First-principles data

## (11-20)-oriented Al4PdSi surface (R-3m), film 4.2 angstroms in thickness
r2SCAN results
specific surface energy: 1.15 J m-2

## BaCoTe2O8 (C2/m)
PBEsol results
cell volume per atom: 16.0 Å^3/atom

## Pt12CrMn3 (Im-3m)
PBEsol+DMFT results
maximum dynamically screened moment of a d shell in the paramagnetic state: 3.911 μ_B
maximum equal-time d-shell moment: 4.025 μ_B

## PdCu4 (C2/m), neutral Pd vacancy, 30-atom cell
HSE06 results
average DOS within approximately ±0.4 eV of the Fermi level: 0.229 states/eV per atom

## (010)-oriented Ni5Mg surface (Cmmm), film 10.7 angstroms in thickness
SOGGA results
average DOS within approximately ±0.2 eV of the Fermi level: 1.423 states/eV per atom
spin polarization ratio near the Fermi energy: -70.78 %
largest local magnetic moment (spin contribution): 0.584 μ_B

## (110)-oriented AlAu2 surface (Fm-3m), film 8.5 angstroms in thickness
HSE06 results
remark: doubtful: it includes the strain energy of another functional's geometry
specific surface energy: 0.85 J m-2

## (11-20)-oriented wurtsalt ZrZnN2 surface (P3m1), film 4.9 angstroms in thickness
HISS results
remark: doubtful: it includes the strain energy of another functional's geometry
specific surface energy: 1.79 J m-2

## MgGeAs2 (I-42d), Cl substituting for As, 1 in 16
HSE12s results
calculated widest gap in the density of states around EF: 0.543 eV
calculated occupied-unoccupied gap: 0.543 eV
total spin magnetic moment of the cell: 1.998 μ_B
largest local magnetic moment (spin contribution): 0.272 μ_B

## Ti2PSe2 (R-3m), two-dimensional crystal, 1-layer
r²SCAN+D3(BJ) results
E_vac − EF: 5.43 eV

## L12 Pt3Cr (Pm-3m), Zr incorporated on the Pt sublattice, sublattice concentration 1/24
HSE06 results
average DOS within approximately ±0.4 eV of the Fermi level: 0.560 states/eV per atom
spin polarization ratio near the Fermi energy: 20.04 %
largest local magnetic moment (spin contribution): 3.470 μ_B

## PtYMg5 (Cmcm), Cd incorporated on the Mg sublattice (10-fold site), sublattice concentration 1/30
r2SCAN results
average DOS within approximately ±0.4 eV of the Fermi level: 0.448 states/eV per atom

## InAgLaSr, thin (110)-oriented layer, thickness ≈ 8 Å, Ga substituted for the outermost In
optB86b-vdW results
E_vac − EF: 3.17 eV

## SrO2 (Immm)
r²SCAN+D3(BJ)-ATM results
calculated direct gap Eg,dir: 2.796 eV

## TbHg (Pm-3m), (110) surface, 10.4 Å film
PBEsol results
average DOS within approximately ±0.2 eV of the Fermi level: 4.360 states/eV per atom
spin polarization ratio near the Fermi energy: -77.89 %
largest local magnetic moment (spin contribution): 5.751 μ_B

## Ba2TlPCl2 (P-6m2), (11-20) surface, 8.9 Å film
PBE0@PBE results
calculated direct gap Eg,dir: 1.902 eV

## Cs2Br2Cl3F (P3m1)
PBEsol results
E_form: -1.33 eV atom⁻¹

## Ba6PtS5 (C2/m), (010) surface, 20.1 Å film
rev-vdW-DF2 results
calculated direct gap Eg,dir: 1.597 eV

## (110)-oriented Zn4AgBa5 surface (P4/mmm), film 8.5 angstroms in thickness
PBEsol results
specific surface energy: 0.51 J m-2

## SrS, thin (001)-oriented layer, thickness ≈ 15 Å, Pb substituted for the outermost Sr
LAK results
electron affinity (EA): 3.01 eV

## ZrHf3CN3 (Pm-3m), As incorporated on the N sublattice, sublattice concentration 1/12
r2SCAN results
substitution energy E_sub: 5.18 eV

## CsAlSe2 (C2/c), (001) surface, 11.1 Å film
PBEsol+D3 results
calculated VBM–CBM gap: 2.70 eV

## Ga3InSe4, neutral In vacancy in a sheet, calculated in a cell of 32 atoms
r2SCAN results
geometric thickness (center to center of the outermost atoms): 5.058 Å
average outward relaxation of the first-neighbor shell around the defect: -0.450 Å
maximum change in position of a host atom: 1.332 Å

## Mn3Ti (P3m1)
r2SCAN results
average DOS within approximately ±0.4 eV of the Fermi level: 0.972 states/eV per atom
spin polarization ratio near the Fermi energy: 24.70 %
largest local magnetic moment (spin contribution): 3.440 μ_B

## (100)-oriented Al2In3As4Sb surface (Imm2), film 8.5 angstroms in thickness
HLE16 results
calculated direct gap Eg,dir: 1.464 eV

## Mg5Zn3O8 (F222), neutral O vacancy (site 1 of 3), 32-atom cell
HISS results
calculated widest gap in the density of states around EF: 3.941 eV
calculated occupied-unoccupied gap: 3.941 eV

## Zn3Cd4MgS8 (P3m1), Sb incorporated on the S sublattice (site 5 of 8), sublattice concentration 1/24
TM results
remark: doubtful: the moment doesn't fit the electron count, so bands are partly filled on this k-mesh
calculated widest gap in the density of states around EF: 0.436 eV
calculated occupied-unoccupied gap: 0.000 eV

## Ag2BaGeSeS3 (Cm)
r2SCAN results
mean S NN distance: 2.220 Å
mean Se NN distance: 2.357 Å

## D022 TiAl3 (I4/mmm), Fe substituting for Ti, 1 in 9
PBEsol results
average DOS within approximately ±0.4 eV of the Fermi level: 0.455 states/eV per atom
spin polarization ratio near the Fermi energy: 1.32 %
total spin magnetic moment of the cell: 1.905 μ_B
largest local magnetic moment (spin contribution): 1.669 μ_B

## (010)-oriented TaTiO4 surface (P2/c), film 16.9 angstroms in thickness
r2SCAN results
specific surface energy: 1.48 J m-2

## Al2GaIn4As7 (R3m), neutral Al on the In site (site 4 of 4), calculated in a cell of 42 atoms
HSEsol results
calculated widest gap in the density of states around EF: 0.711 eV
calculated occupied-unoccupied gap: 0.711 eV

## InSc3Y2N6 (Pmm2), neutral native Sc interstitial, calculated in a cell of 24 atoms
r2SCAN results
maximum change in position of a host atom: 0.764 Å

## (311)-oriented L12 Ni3Mn surface, film 6.3 angstroms in thickness
HSE06 results
net spin moment: 1.60 μ_B/atom